Simulation summary

r²SCAN run on CaFeOSe in Cmc21, (110) surface, ending in CaSe over CaSe, from the bulk band edges finished: EA = 2.49 eV
r²SCAN run on Ba₃ZrSn₂O₉ in P3̄m1, (011̄1) facet, ZrSn₂O₆-terminated, with Ba₃O₃ beneath, from the bulk band edges finished: EA = 2.48 eV
r²SCAN run on SrGa₂(P₂O₇)₂ in P1̄, (001) facet, terminated by a half-occupied layer of Ga, with O beneath, from the bulk band edges finished: EA = 2.64 eV
HSE run on Cs₂Te₂ in Pbam, (010) facet, Cs-terminated, with Te beneath, from the bulk band edges finished: EA = 1.40 eV
r2SCAN+rVV10 run on Cu₂CdSnTe₃Se in Cm, (001) facet, terminated by a half-occupied layer of Cu, with 2 Te beneath, from the bulk band edges finished: EA = 4.45 eV
HSE run on CrPS₄ (chromium thiophosphate) in C2/m, (111) facet, S-terminated, with S and Cr beneath, from the bulk band edges finished: EA = 4.22 eV
r2SCAN+U run on CoAs₂O₆ in P3̄1m, (101̄1) facet, O-terminated, with O and As beneath, from the bulk band edges finished: EA = 4.88 eV
HSE run on C₁₂H₁₂Dy₂N₂O₁₆ in P1̄, (100) facet, terminated by H (out of CH), with H (out of HN), H, a half-occupied layer of O, N (out of HN), C, C, CHO (out of CH₂O) and 2 O beneath, from the bulk band edges (remark: 4f levels left out) finished: EA = 1.74 eV
r2SCAN+U run on TaVO₄ in C2/m, (010) facet, TaVO₄-terminated, with TaVO₄ beneath, from the bulk band edges finished: EA = 3.62 eV
r2SCAN+U+rVV10 run on RbCrI3 in C2/c, (001) surface, ending in I over Cr, from the bulk band edges finished: EA = 4.84 eV
r²SCAN run on quadruple perovskite CaCu₃Mn₄O₁₂ in Im3̄, (310) facet, terminated by 2 Cu (out of Cu₂Mn₂), with 3 O beneath, from the bulk band edges finished: EA = 4.51 eV
r²SCAN run on Tl2Zn(SO4)2·6H2O in P21/c, (001) surface, ending in H (out of OH2) over half a plane of H, OH (out of OH2), 2 O, H, Tl, O, SH, O, O, H, ZnO2, H, O, O, SH, O, Tl, H, 2 O, OH2, 2 H, OH2 and 2 O, from the bulk band edges finished: EA = 1.63 eV
HSE run on Ba2Cu2Cd2S5 in C2/m, (001) surface, ending in half a plane of S over S and Ba, from the bulk band edges finished: EA = 3.87 eV
r²SCAN run on monoclinic terbium niobate, (110) facet, TbO-terminated, with O beneath, from the bulk band edges (remark: 4f levels left out) finished: EA = 1.47 eV
r²SCAN run on Rb₂UO₂Cl₄·2H₂O in P1̄, (11̄0) facet, O-terminated, with H beneath, from the bulk band edges finished: EA = 4.58 eV
r²SCAN run on MgNb₂O₄ in Pbcm, (011) facet, terminated by a half-occupied layer of Nb, with 2 O, MgNb, 2 O and Nb beneath, from the bulk band edges finished: EA = 2.32 eV
r2SCAN+rVV10 run on HgTe in P3221, (10-10) surface, ending in Te over Hg, from the bulk band edges finished: EA = 4.24 eV; vs measured: HgTe (F-43m): electron affinity = 5.5 eV
r²SCAN run on Sr2P4O12·6H2O in P-1, (010) surface, ending in 2 H over H and O, from the bulk band edges finished: EA = 0.94 eV
r²SCAN run on ordered Hf₀.₅Zr₀.₅O₂ in I4₁md, (103) facet, terminated by 2 O, with 2 Hf (out of Hf₃Zr), 2 O, 2 O and 2 O beneath, from the bulk band edges finished: EA = 3.51 eV
r2SCAN+rVV10 run on ordered GeSe₀.₈₇₅S₀.₁₂₅ in P1̄, (001) facet, terminated by 4 Ge, with 4 Se beneath, from the bulk band edges finished: EA = 3.81 eV
HSE run on RbLaF₄ in Pnma, (101) facet, Rb-terminated, with F and F beneath, from the bulk band edges finished: EA = -0.70 eV
HSE run on La2NiO4 in P42/ncm, (100) surface, ending in half a plane of O over O, from the bulk band edges finished: EA = 2.17 eV
HSE run on AgP₁₅ in P1̄, (001) facet, P-terminated, with 2 P, 2 P, P and P beneath, from the bulk band edges finished: EA = 3.86 eV
r²SCAN run on CaAl₂O₄ (monocalcium aluminate) in P2₁/m, (101) facet, AlO-terminated, with AlO₃ beneath, from the bulk band edges finished: EA = 0.27 eV